Simulation summary

monoclinic TiSe3 (titanium triselenide) in P2_1/m by rev-vdW-DF2 => enthalpy of formation -0.9 eV atom⁻¹
monoclinic As2Bi4La3Te2Y5 in Cm by MACE-MPA-0 (machine-learned potential) => bulk modulus B 55 GPa
NaCl-type plutonium monoselenide by rMS-RPBEl => density of states N(E) averaged over approximately E_F ± 0.4 eV 2.889 states/eV per atom, spin polarisation in the vicinity of the Fermi level 93.54 %, maximum local spin moment 5.524 Bohr magnetons
tetragonal PtRhScY(1 1 0) surface in P4mm, t_film = 9.4 Å by DFT-r2SCAN => mean distance to the closest neighbouring atom 2.730 angstrom, separation of the film's two opposite outermost atomic planes 7.409 angstrom, minimum interatomic distance 2.612 angstrom
tetragonal CuHfPdPt in I-4m2 by DFT-PBEsol => enthalpy of formation -0.8 eV atom⁻¹
tetragonal Li2SnF6 (lithium hexafluorostannate) in P4_2/mnm, (0 0 1) facet, t_film = 9.2 Å by DFT-HSE06 => calculated direct gap E_g,dir 7.852 eV
tetragonal CaZn5Zr4 in P4/mmm by DFT (LDA) => density of states N(E) averaged over approximately E_F ± 0.2 eV 0.511 states/eV per atom
orthorhombic Bi2GaHf2TaZr3 in Amm2 by vdW-DF3-opt2 (remark: doubtful: it includes the strain energy of another functional's geometry) => enthalpy of formation -0.3 eV atom⁻¹
hexagonal GeNi2Sr in P6_3/mmc, neutral Ge antisite on the Ni site, 32-atom host supercell, chemical potentials taken from the elemental phases by vdW-DF-cx (remark: doubtful: it includes the strain energy of another functional's geometry) => defect formation energy 0.1 eV
MgRh4ZnGa2 in P4/mmm, neutral Ga vacancy (site 2 of 2), 32-atom cell, from the pure elements by DFT-r2SCAN => defect formation energy 4.4 eV
NiCuIn4 in P4/mmm, (101) surface, 14.3 Å film by OFR2 (remark: doubtful) => density of states N(E) averaged over approximately E_F ± 0.2 eV 0.478 states/eV per atom
cubic CrNb in Pm-3m, neutral Cr antisite on the Nb site, 32-atom cell, Cr-rich growth conditions by r2SCAN+rVV10 => defect formation energy 1.0 eV
monoclinic BaO6Sr5(0 1 0) surface in C2/m, t_film = 16.5 Å by SevenNet-l3i5 (machine-learned potential) => specific surface energy 1.2 J m-2
open-framework silicon (Si24) by DFT-r2SCAN => Hill shear modulus 52.27 GPa, Hill-averaged Young's modulus 130.0 GPa, Poisson's ratio ν_H in the Hill approximation 0.243, empirical Vickers hardness estimate 7.893 GPa, isotropic aggregate V_P 8.467 km s⁻¹, v_t (polycrystal) 4.932 km s⁻¹; vs measured: Si (Fd-3m): shear modulus = 64.1 GPa, Young's modulus = 160 GPa (298 K), microindentation hardness = 1150 kgf/mm², transverse speed of sound = 5.34 km/s; Si (diamond structure, Fd-3m): longitudinal speed of sound = 8433 m/s, or 8.433 km/s; Si (diamond, Fd-3m): Poisson's ratio = 0.27 (single crystal, 300 K)
monoclinic Mg3S2Se in Cc, neutral Se antisite on the S site (site 2 of 2), 72-atom host supercell, chemical potentials taken from the elemental phases by DFT (LDA) (remark: doubtful: the cell isn't fully relaxed) => defect formation energy 0.5 eV
cubic F3Sn(0 0 1) surface in Fm-3m, t_film = 8.7 Å by DFT-r2SCAN => ionization potential 8.3 eV